Calculated properties

According to CCSD(T)//ωB97X-D3(BJ), the gas-phase dissociative ionization e⁻ + AlH2(vinyl) → AlH(vinyl) + H⁺ + 2 e⁻ (remark: not checked against measurements) has a thermochemical threshold energy at 0 K of 17.24 eV.
At the PBE0-D3(BJ)//ωB97X-D3(BJ) level, the gas-phase ion-pair formation e⁻ + HfMe4 → HfMe3⁺ + CH3⁻ + e⁻ (remark: not checked against measurements) shows a thermochemical threshold energy at 0 K of 9.67 eV.
At the ωB97M-V//ωB97X-D3(BJ) level, the electron-impact fragmentation of SbOF₂ gas into the cation SbF₂⁺ and the atomic anion O⁻ (remark: not checked against measurements) shows a thermochemical threshold energy at 0 K of 10.35 eV.
At the ωB97M-V//ωB97X-D3(BJ) level, the gas-phase dissociative electron attachment e⁻ + SnMe3(Me-amd) → SnMe3 + Me-amd⁻ (Me-amd: N,N'-dimethylacetamidinato) (remark: not checked against measurements) shows a thermochemical threshold energy at 0 K of 1.46 eV.
According to B2GP-PLYP-D3(BJ)//ωB97X-D3(BJ), the gas-phase dissociative ionization e⁻ + InFI → InF⁺ + I + 2 e⁻ (remark: not checked against measurements) has a thermochemical threshold energy at 0 K of 10.80 eV.
According to PBE0-D3(BJ)//ωB97X-D3(BJ), the AlH₂(NH₃) + H⁺ + 2e⁻ channel in the electron ionization of gas-phase AlH₃(NH₃) (remark: not checked against measurements) has a thermochemical threshold energy at 0 K of 17.16 eV.
According to CCSD(T)//ωB97X-D3(BJ), the gas-phase dissociative electron attachment e⁻ + InMeF → InMe⁻ + F (remark: not checked against measurements) has a thermochemical threshold energy at 0 K of 3.46 eV.
According to B2GP-PLYP-D3(BJ)//ωB97X-D3(BJ), the gas-phase ion-pair formation e⁻ + AlH3(NCMe) → AlH2(NCMe)⁺ + H⁻ + e⁻ (NCMe: acetonitrile) (remark: not checked against measurements) has a thermochemical threshold energy at 0 K of 8.21 eV.